{"formula": "fully Cl-covered Ge(111) surface (one terminal Cl per first-layer Ge)", "case": "band of the Ge-Cl stretch of Cl bonded to Ge (9 modes per cell), cell area 1.2 nm²", "xc": "PBEsol", "remark": "not checked against measurements", "IR intensity per cell with the field normal to the surface [km/mol]": 47}
{"formula": "monoclinic hafnium(IV) oxide", "case": "Sn–La defect pair (Sn_Hf–La_Hf), charge -1, atom: Sn with 6 O at 1.97 to 2.14 Å, part of the defect", "xc": "HSE06 ΔSCF on r2SCAN geometries", "remark": "such values missed their lab check, which had only other elements", "Sn 3d binding energy minus that of tin substituting for hafnium in charge state 0 [eV]": -0.31}
{"formula": "H/4H-SiC(0001) (1 ML, Si on-top sites)", "case": "band of the Si-H stretch of SiH bonded to three C (5 modes per cell) at the reacting site before the step Si-H* + Hf(NMe2)4 → Si-Hf(NMe2)3* + HNMe2, cell area 1.0 nm²", "xc": "rev-vdW-DF2", "intensity-weighted mean harmonic frequency [cm-1]": 2116}
{"formula": "monoclinic gallium sesquioxide", "case": "vacancy–S defect pair (Va_O–S_O), most stable geometry for each charge state", "xc": "HSE06", "remark": "the pair may not be bound; not checked against measurements", "formation energy change ΔE_form at the VBM for defect charge +4 and a -1.5% hydrostatic change in cell volume [meV]": 274, "formation energy change ΔE_form at the VBM for defect charge +4 and a +1.5% hydrostatic change in cell volume [meV]": -283, "strain-induced shift in formation energy under -2% in-plane biaxial strain on (001), q = +4, EF = E_VBM [meV]": 175, "strain-induced shift in formation energy under +2% in-plane biaxial strain on (001), q = +4, EF = E_VBM [meV]": 184, "change in defect formation energy at -1% strain under uniaxial stress along [100], charge state +4, Fermi level at the VBM [meV]": -57, "change in defect formation energy at +1% strain under uniaxial stress along [100], charge state +4, Fermi level at the VBM [meV]": 63}
{"formula": "atomic H adsorbed on Rh(111) precovered with 1.3 hfac per nm²", "case": "1.57 nm² cell, hfac: hexafluoroacetylacetonate", "xc": "RPBE//rev-vdW-DF2", "remark": "the same calculation in rev-vdW-DF2 missed its lab check on clean surfaces; the clean surface's cell may differ in width", "E_ads − E_ads(clean surface), positive if weaker [eV]": 0.02}
{"formula": "α-cristobalite SiO2(101) with 4.9 single silanols per nm²", "case": "reaction O-H* + LaCp3 → O-La(C5H5)2* + CpH (first ligand exchange), 1.63 nm² cell", "xc": "transition-state theory on HSE06-D3(BJ)//r2SCAN+rVV10", "remark": "r2SCAN+rVV10 missed its lab check on barriers; the products lie above the transition state", "log10(k/s⁻¹) from the adsorbed state at 100 °C": 3.7, "log10(k/s⁻¹) from the adsorbed state at 200 °C": 5.5, "log10(k/s⁻¹) from the adsorbed state at 300 °C": 6.7, "log10(k/s⁻¹) from the adsorbed state at 400 °C": 7.6}
{"formula": "a-Al2O3 functionalized with OH at 7.2 groups/nm²", "case": "C atom (in C12H31MoN4; bonded to N and 3 C; one of 2 alike) of reacted Mo(NtBu)2(NMe2)2 (turned into C12H31MoN4 (with H from the slab, on O)), θ = 0.45 nm⁻²", "xc": "r2SCAN ΔSCF on r2SCAN+rVV10 geometries", "remark": "its lab check passed, but had no case like this; one small patch, and a learned potential made the glass; the surface is metastable, as it has a lower form; other products may be lower", "binding energy Eb of the carbon 1s level with respect to the vacuum level of the surface without adsorbates (calibrated to one measured line) [eV]": 291.49}
{"formula": "gaseous Fe(CO)2(NO)", "case": "name: dicarbonyl(nitrosyl)iron", "xc": "G0W0@ωB97X-D3(BJ)//ωB97X-D3(BJ)", "remark": "not checked against measurements; spin-contaminated", "BE of occupied level 1 (levels counted from the highest, degeneracies grouped) [eV]": 7.6, "BE of occupied level 2 (levels counted from the highest, degeneracies grouped) [eV]": 7.9, "BE of occupied level 3 (levels counted from the highest, degeneracies grouped) [eV]": 8.4, "BE of occupied level 4 (levels counted from the highest, degeneracies grouped) [eV]": 8.5, "BE of occupied level 5 (levels counted from the highest, degeneracies grouped) [eV]": 9.1, "BE of occupied level 6 (levels counted from the highest, degeneracies grouped) [eV]": 9.7}
{"formula": "β-trisilicon tetranitride", "case": "C–B defect pair (C_N–B_Si), 3-coordinate N site, mean N–Si bond length 1.73 Å, spin-only moments 1 μB (charge +1) and 0 μB (charge 0)", "xc": "HISS", "remark": "this method missed its lab check", "trap level Et − Ev (+1/0) [eV]": 1.81, "trap depth Ec − Et (+1/0) [eV]": 4.81}
{"formula": "β-phase ZrF4(-111)", "case": "ligand transfer F* + TiCl4 → Cl* + TiFCl3, which hands Cl to a top Zr atom (originally bonded to 6 F), 1.80 nm² surface cell", "xc": "transition-state theory on r2SCAN+rVV10", "remark": "this method missed its lab check on barriers; a higher saddle may lie on the way; the products lie above the transition state", "log10 of the rate per vacant site in s⁻¹ for barrier crossing from the gas phase, 1 Torr and 150 °C": 3.1, "log10 of the rate per vacant site in s⁻¹ for barrier crossing from the gas phase, 1 Torr and 250 °C": 2.6, "log10 of the rate per vacant site in s⁻¹ for barrier crossing from the gas phase, 1 Torr and 350 °C": 2.4, "log10(k/s⁻¹) from the adsorbed state at 150 °C": 9.1, "log10(k/s⁻¹) from the adsorbed state at 250 °C": 9.6, "log10(k/s⁻¹) from the adsorbed state at 350 °C": 10.0}
{"formula": "out-diffusion of oxygen at the (10-10) face of ruthenium", "case": "θ_O = 14.4 nm⁻² (10 atoms/cell), least-bound atom, IS: lowest minimum at depth 2.15–4.3 Å, FS: lowest subsurface minimum at depth ≤ 2.15 Å, rest of the adlayer still adsorbed", "xc": "rev-vdW-DF2", "remark": "not checked against measurements", "overall energy barrier without zero-point correction [eV]": 1.33, "ZPE-corrected barrier minus uncorrected barrier [eV]": -0.03, "rate prefactor ν at 300 °C [s⁻¹]": 9.1e+12}
{"formula": "Si(111), with one H on each top Si atom", "case": "etch step (*Si)3SiH + Br(g) → (*Si)3Si• + HBr(g) (Br• taking H), 1.15 nm² cell", "xc": "r2SCAN+rVV10", "remark": "its k-points omit Γ, so the gap may be too wide", "energy of the highest occupied state of the initial slab, referenced to vacuum [eV]": -5.05, "LUMO level of the slab before the etch step (E_vac = 0) [eV]": -3.62, "highest occupied energy level of the slab relative to vacuum after the reaction step and removal of any gaseous product [eV]": -5.06, "E_LUMO − E_vac of the slab (after the step, any gaseous product desorbed) [eV]": -3.96}
{"formula": "pristine Cu(111)", "case": "C atom (bonded to 2 H and 2 C; one of 2 alike) of intact adsorbed 3-hexyne, θ = 0.67 nm⁻²", "xc": "RPBE ΔSCF on r2SCAN+rVV10 geometries", "remark": "not checked against measurements", "core-level C 1s binding-energy shift (relative to C bonded to 2 H and 2 C in gaseous hexyne, after adding the adsorbate-free surface's work function) [eV]": -1.92}
{"formula": "wurtzite GaN", "sg": "P63mc", "case": "As on N's site next to B on Ga's site, charge +4, C1 symmetry, further mode above the host's phonon bands: the only one, largest on an N with 4 Ga as neighbours", "xc": "r²SCAN", "remark": "further local modes may be missing", "harmonic frequency [cm-1]": 759}
{"formula": "amorphous phase of In-Ga-Zn-O with 2:1:2 cation stoichiometry", "case": "Zn atom (bonded to 4 O; 2.78 Å from the defect) at an O vacancy holding two H (charge +2; as one H on metal and a hydroxyl; the missing O was bonded to 2 In and 1 Zn; nearest metals In at 1.8 Å, Zn at 2.5 Å, Zn at 2.7 Å, In at 2.8 Å and Zn at 3.2 Å)", "xc": "HSE06 on r2SCAN geometries", "remark": "such values missed their lab check; a learned potential made the glass; the structure isn't a minimum in HSE06; includes a lasting rearrangement of the glass; the sign means little, as η is near 1", "⁶⁷Zn quadrupole coupling C_Q (eQV_zz/h) [MHz]": -12.5}
{"formula": "N DB (backed by 2 Ga + 1 Al) near the Al2O3/Al0.25Ga0.75N(0001) interface", "case": "1.1 Å into the Al0.25Ga0.75N from interface 2, the N face, (000-1), of Al0.25Ga0.75N against Al2O3, total charge 0, reaction: N-H → bare N + H on a nearby anion", "xc": "r²SCAN", "remark": "one path at one site in one model; the end is hardly a minimum; not checked against measurements", "activation energy for the reverse reaction, Ea,r [eV]": 0.03, "reaction energy (negative = exothermic) [eV]": 2.12}